Calculations on B<sub>2</sub>NP(11-20) [P3m1] (thickness t = 10.1 Å) with DFT (PBEsol) yield an EA of 4.2 eV.

Calculations on a sheet of Hf2TiS3Se3 [Cm] (1 layer) with HSE06 hybrid DFT yield an EA of 5.1 eV.

With PBEsol+D3, we obtain for thortveitite-type In<sub>2</sub>Ge<sub>2</sub>O<sub>7</sub>(110) [C2/m] (thickness t = 10.6 Å) an EA of 5.9 eV.

With HSE06@PBE, we obtain for the (100) surface of InGaAlAs3 [Imm2] (8.2 Å film) an EA of 3.8 eV.

With DFT-LDA, we obtain for ZnCdBe<sub>2</sub>Te<sub>3</sub>Se(010) [Cm] (thickness t = 8.2 Å) an EA of 3.5 eV.

Calculations on an ultrathin sheet of SnTiHf<sub>2</sub>S<sub>8</sub> [Cm] (layer number N = 1) with PBE+D3(BJ) yield an EA of 5.7 eV.

With RPBE, we obtain for the (11-20) surface of PbAs2O6 [P-31m] (10.0 Å film) an EA of 4.3 eV.

Calculations on AlGaInP<sub>3</sub>(010) [Cm] (thickness t = 7.9 Å) with DFT-LDA yield an EA of 4.3 eV.

With WC, we obtain for the (0001) surface of β-Ge3N4 [P63/m] (4.7 Å film) an EA of 5.8 eV.

With DFT (PBEsol), we obtain for Mg<sub>2</sub>CaSb<sub>2</sub>(0001) [P-3m1] (thickness t = 14.9 Å) an EA of 2.8 eV.

With DFT (PBE), we obtain for monoclinic HfO<sub>2</sub>(010) (thickness t = 7.7 Å) an EA of 1.7 eV. In the lab, HfO2 (phase not stated) shows an electron affinity of 2.7 eV.

With HSE06@PBE, we obtain for α-quartz SiO<sub>2</sub>(0001) (thickness t = 7.4 Å) an EA of 4.5 eV. Measurements on SiO2 (amorphous) find an electron affinity of 0.9 eV (298 K).